{"compound": "Co3InSn2", "space_group": "P4mm", "method": "vdW-DF-C09", "magnetic moment [μB per atom]": 0.6}
{"compound": "CoPtPdNi5", "space_group": "P4/mmm", "method": "r²SCAN", "magnetic moment [μB per atom]": 0.8}